Computed values

- CuMnCa$_3$O$_5$ in Imm2: r2SCAN+rVV10 N(E) within ~0.4 eV of E$_F$ 0.094 states/eV per atom, DOS spin polarization near E$_F$ -51.45 %, highest spin magnetic moment among all atomic sites 2.937 μ_B, E$_{mix}$ (ref. Ca$_3$Cu$_2$O$_5$ and Ca$_3$Mn$_2$O$_5$, both Immm) -22.73 meV atom⁻¹
- W2TiMoTe8 in Pmm2: rVV10 N(E) within ~0.4 eV of E$_F$ 0.490 states/eV per atom, arithmetic mean of the Voigt and Reuss shear moduli 23.39 GPa, isotropic Young's modulus in the Voigt–Reuss–Hill (VRH) scheme 58.47 GPa, Poisson's ratio (Hill) 0.250
- Cr3Fe3Ir2N2 in Fmmm: r2SCAN meta-GGA (remark: doubtful: the run may have ended in a false, metastable or unconverged electronic or spin state) N(E) within ~0.4 eV of E$_F$ 0.819 states/eV per atom, DOS spin polarization near E$_F$ 8.92 %, maximum phonon frequency at Γ (simulation cell) 622.7 1/cm, highest spin magnetic moment among all atomic sites 3.006 μ_B
- MoNbHf$_4$C$_6$ in C2/m: r2SCAN+rVV10+SOC N(E) within ~0.4 eV of E$_F$ 0.248 states/eV per atom
- LaRh2PdB in P4/mmm: DFT (PBEsol) N(E) within ~0.4 eV of E$_F$ 0.214 states/eV per atom, maximum phonon frequency at Γ (simulation cell) 603.1 1/cm
- rhombohedral lanthanum ferrite in R$\bar{3}$c: DFT (PBEsol) N(E) within ~0.4 eV of E$_F$ 0.545 states/eV per atom, DOS spin polarization near E$_F$ -62.58 %, highest spin magnetic moment among all atomic sites 2.499 μ_B [measured: LaFeO3 (Pnma): ordered moment = 4.6 μB (for Fe)]
- Al$_2$V$_3$Ti$_3$C$_4$ in P$\bar{3}$m1, constrained to the Ti$_3$Ta$_3$Al$_2$C$_4$ lattice: r2SCAN meta-GGA N(E) within ~0.4 eV of E$_F$ 0.457 states/eV per atom
- La$_2$SeO in P4/mmm: DFT (PBEsol) N(E) within ~0.4 eV of E$_F$ 0.534 states/eV per atom, arithmetic mean of the Voigt and Reuss shear moduli 48.35 GPa, isotropic Young's modulus in the Voigt–Reuss–Hill (VRH) scheme 123.7 GPa, maximum phonon frequency at Γ (simulation cell) 260.6 1/cm, Poisson's ratio (Hill) 0.279, polycrystalline longitudinal sound velocity 4.809 km/s
- BaNiSO in Cmcm: EV93 N(E) within ~0.4 eV of E$_F$ 0.678 states/eV per atom
- Rh$_4$Ba$_2$Ge$_2$AsP in Amm2: DFT (PBEsol) N(E) within ~0.4 eV of E$_F$ 0.472 states/eV per atom, arithmetic mean of the Voigt and Reuss shear moduli 45.62 GPa, isotropic Young's modulus in the Voigt–Reuss–Hill (VRH) scheme 115.4 GPa, maximum phonon frequency at Γ (simulation cell) 354.0 1/cm, E$_{mix}$ (ref. BaRh$_2$GeP and BaRh$_2$GeAs, both I4mm) 1.843 meV atom⁻¹, Poisson's ratio (Hill) 0.265
- WMoC2 in P-6: MS-PBEl N(E) within ~0.4 eV of E$_F$ 0.212 states/eV per atom
- NiFePt$_2$Ca$_4$N$_2$ in I4/mmm: r2SCAN meta-GGA N(E) within ~0.4 eV of E$_F$ 0.283 states/eV per atom, DOS spin polarization near E$_F$ 37.58 %, maximum phonon frequency at Γ (simulation cell) 829.4 1/cm, highest spin magnetic moment among all atomic sites 2.224 μ_B, E$_{mix}$ (ref. Ca$_2$PtNiN and Ca$_2$PtFeN, both P4/mmm) -35.07 meV atom⁻¹